Relaxed structures from a DFT study of N at the Σ11 (332)[1-10] symmetric tilt grain boundary in fcc Cu

They can include metastable forms and reference structures, such as a clean host or a free molecule. Learned potentials proposed many of the starting structures, and made any amorphous part.

A bicrystal and its third vector (Cu248N), relaxed in r2SCAN:
249
Lattice="10.1135 0 -0.0001 5.0567 11.8591 0.0014 -0.0002 0.0029 24.164" pbc="T T T"
Cu 1.264 0.136 0.598
Cu 3.792 0.136 0.6
Cu 6.32 0.136 0.6
Cu 8.848 0.136 0.598
Cu 2.527 2.306 0.657
Cu 5.056 2.305 0.656
Cu 7.585 2.306 0.657
Cu 10.113 2.306 0.656
Cu 3.792 4.409 1.07
Cu 6.321 4.409 1.07
Cu 8.85 4.408 1.072
Cu 11.376 4.408 1.072
Cu 5.056 6.715 1.406
Cu 7.585 6.715 1.407
Cu 10.113 6.716 1.407
Cu 12.641 6.715 1.407
Cu 6.32 8.962 1.483
Cu 8.849 8.962 1.483
Cu 11.377 8.962 1.483
Cu 13.906 8.962 1.483
Cu 5.056 10.941 2.371
Cu 7.584 10.941 2.373
Cu 10.113 10.942 2.375
Cu 12.642 10.941 2.373
Cu 1.263 1.297 2.71
Cu 3.793 1.301 2.709
Cu 6.319 1.301 2.709
Cu 8.849 1.298 2.71
Cu 2.528 3.447 2.993
Cu 5.056 3.447 2.992
Cu 7.584 3.447 2.993
Cu 10.113 3.445 2.995
Cu 8.849 5.649 3.292
Cu 11.376 5.649 3.292
Cu 3.792 5.651 3.294
Cu 6.32 5.652 3.294
Cu 5.056 7.888 3.57
Cu 7.584 7.888 3.568
Cu 10.113 7.89 3.568
Cu 12.642 7.888 3.568
Cu 6.32 9.937 4.194
Cu 8.848 9.939 4.195
Cu 11.378 9.938 4.195
Cu 13.906 9.937 4.194
Cu 2.529 0.224 4.631
Cu 5.056 0.225 4.634
Cu 7.583 0.224 4.631
Cu 10.113 0.219 4.636
Cu 1.264 2.403 4.93
Cu 3.792 2.406 4.933
Cu 6.32 2.406 4.933
Cu 8.848 2.403 4.93
Cu 2.526 4.592 5.213
Cu 5.056 4.593 5.215
Cu 7.585 4.592 5.213
Cu 10.113 4.592 5.216
Cu 3.792 6.787 5.516
Cu 6.32 6.787 5.516
Cu 8.848 6.787 5.507
Cu 11.378 6.787 5.507
Cu 5.056 8.899 6.026
Cu 7.583 8.898 6.026
Cu 10.113 8.899 6.025
Cu 12.643 8.897 6.026
Cu 6.324 10.997 6.562
Cu 8.848 10.999 6.559
Cu 11.377 10.999 6.559
Cu 13.901 10.997 6.562
Cu 2.528 1.334 6.859
Cu 5.056 1.336 6.863
Cu 7.583 1.334 6.859
Cu 10.112 1.335 6.857
Cu 3.792 3.525 7.145
Cu 6.319 3.525 7.145
Cu 8.848 3.522 7.141
Cu 11.377 3.522 7.141
Cu 2.527 5.702 7.435
Cu 5.056 5.707 7.445
Cu 7.584 5.702 7.435
Cu 10.112 5.706 7.441
Cu 8.843 7.856 7.849
Cu 11.381 7.855 7.849
Cu 3.797 7.864 7.859
Cu 6.315 7.864 7.859
Cu 5.055 9.91 8.505
Cu 7.592 9.894 8.525
Cu 10.112 9.902 8.506
Cu 12.633 9.894 8.525
Cu 1.263 0.277 8.78
Cu 3.791 0.279 8.783
Cu 6.32 0.279 8.783
Cu 8.847 0.277 8.78
Cu 2.529 2.482 9.077
Cu 5.056 2.486 9.087
Cu 7.583 2.482 9.077
Cu 10.112 2.481 9.075
Cu 3.793 4.631 9.371
Cu 6.318 4.631 9.371
Cu 8.844 4.626 9.366
Cu 11.38 4.627 9.365
Cu 10.112 6.834 9.643
Cu 7.555 6.844 9.667
Cu 12.669 6.844 9.667
Cu 5.056 6.862 9.697
Cu 3.798 8.839 10.597
Cu 6.313 8.84 10.597
Cu 8.826 8.843 10.597
Cu 11.398 8.843 10.597
Cu 5.055 11.09 10.678
Cu 7.585 11.074 10.683
Cu 10.112 11.107 10.677
Cu 12.639 11.074 10.683
Cu 1.267 1.525 10.996
Cu 3.786 1.538 11.009
Cu 6.326 1.538 11.009
Cu 8.845 1.525 10.996
Cu 2.519 3.648 11.417
Cu 5.056 3.631 11.424
Cu 7.592 3.648 11.417
Cu 10.112 3.623 11.415
Cu 3.798 5.807 11.48
Cu 6.313 5.807 11.48
Cu 8.83 5.801 11.481
Cu 11.395 5.801 11.481
N 10.112 7.52 11.578
Cu 5.055 9.572 12.74
Cu 6.315 11.759 12.69
Cu 8.845 11.753 12.691
Cu 11.379 11.753 12.691
Cu 13.909 11.759 12.69
Cu 7.563 9.588 12.756
Cu 10.112 9.61 12.776
Cu 12.661 9.588 12.756
Cu 3.796 7.458 13.161
Cu 6.314 7.458 13.161
Cu 8.829 7.467 13.187
Cu 11.394 7.467 13.187
Cu 2.531 5.141 13.493
Cu 5.055 5.144 13.491
Cu 7.58 5.141 13.493
Cu 10.112 5.093 13.515
Cu 1.266 2.886 13.551
Cu 3.793 2.889 13.552
Cu 6.318 2.889 13.552
Cu 8.845 2.886 13.551
Cu 2.525 0.931 14.478
Cu 5.055 0.928 14.476
Cu 7.586 0.931 14.478
Cu 10.112 0.93 14.48
Cu 6.317 10.569 14.798
Cu 8.844 10.569 14.8
Cu 11.38 10.569 14.8
Cu 13.907 10.569 14.798
Cu 5.055 8.421 15.084
Cu 7.583 8.414 15.084
Cu 10.112 8.424 15.101
Cu 12.641 8.414 15.084
Cu 3.792 6.208 15.383
Cu 6.319 6.208 15.383
Cu 8.848 6.207 15.388
Cu 11.377 6.207 15.388
Cu 2.528 3.968 15.655
Cu 5.056 3.971 15.653
Cu 7.584 3.968 15.655
Cu 10.112 3.966 15.676
Cu 1.263 1.926 16.305
Cu 3.793 1.925 16.3
Cu 6.318 1.925 16.3
Cu 8.848 1.926 16.305
Cu 5.056 11.635 16.725
Cu 7.584 11.636 16.723
Cu 10.112 11.633 16.725
Cu 12.64 11.636 16.723
Cu 6.321 9.456 17.021
Cu 8.847 9.457 17.027
Cu 11.377 9.457 17.027
Cu 13.903 9.456 17.021
Cu 5.056 7.27 17.301
Cu 7.583 7.269 17.308
Cu 10.112 7.268 17.311
Cu 12.642 7.268 17.309
Cu 3.791 5.075 17.606
Cu 6.321 5.075 17.606
Cu 8.847 5.074 17.613
Cu 11.378 5.074 17.613
Cu 2.529 2.969 18.132
Cu 5.056 2.972 18.13
Cu 7.583 2.969 18.132
Cu 10.112 2.97 18.136
Cu 1.264 0.859 18.648
Cu 3.792 0.861 18.647
Cu 6.319 0.861 18.647
Cu 8.847 0.859 18.648
Cu 5.056 10.524 18.949
Cu 7.584 10.525 18.951
Cu 10.112 10.525 18.953
Cu 12.641 10.525 18.951
Cu 3.792 8.339 19.233
Cu 6.319 8.339 19.233
Cu 8.847 8.338 19.236
Cu 11.377 8.338 19.236
Cu 5.056 6.159 19.532
Cu 7.584 6.159 19.535
Cu 10.112 6.157 19.536
Cu 12.641 6.159 19.535
Cu 3.792 4.012 19.966
Cu 6.32 4.012 19.966
Cu 8.847 4.009 19.968
Cu 11.378 4.009 19.968
Cu 2.528 1.961 20.592
Cu 5.056 1.963 20.592
Cu 7.584 1.961 20.592
Cu 10.112 1.959 20.589
Cu 6.32 11.585 20.869
Cu 8.849 11.587 20.869
Cu 11.376 11.587 20.869
Cu 13.905 11.585 20.869
Cu 5.056 9.382 21.174
Cu 7.584 9.382 21.172
Cu 10.113 9.381 21.173
Cu 12.642 9.382 21.172
Cu 3.791 7.236 21.456
Cu 6.321 7.236 21.456
Cu 8.848 7.235 21.458
Cu 11.377 7.235 21.458
Cu 2.528 5.016 21.79
Cu 5.056 5.017 21.79
Cu 7.584 5.016 21.79
Cu 10.113 5.015 21.788
Cu 3.792 3.037 22.68
Cu 6.32 3.037 22.68
Cu 8.848 3.035 22.674
Cu 11.377 3.035 22.674
Cu 2.528 0.79 22.757
Cu 5.056 0.792 22.758
Cu 7.583 0.79 22.757
Cu 10.112 0.79 22.756
Cu 6.321 10.345 23.095
Cu 8.849 10.344 23.094
Cu 11.377 10.344 23.093
Cu 13.904 10.345 23.095
Cu 5.056 8.241 23.507
Cu 7.584 8.24 23.51
Cu 10.113 8.24 23.509
Cu 12.641 8.24 23.51
Cu 3.791 6.071 23.565
Cu 6.321 6.071 23.565
Cu 8.849 6.068 23.565
Cu 11.377 6.068 23.565
